a free-standing (101) film of 8 cation layers cut from polar orthorhombic (Pca21) Hf0.5Zr0.5O2, polar axis c, Hf and Zr in alternate planes, with 3 × (O replaced by NH) on each face per 37 Å² cell; one-shot HSE06 on r2SCAN+rVV10 orbitals and geometries (remark: not checked against measurements; it may have no barrier to the lower form; sensitive to the arrangement of H; only metastable; the k-mesh can miss a band edge); electron affinity χ of the positively poled surface, referenced to the bulk conduction band minimum -0.04 eV; χ (bulk CBM, P⁻ surface) 1.73 eV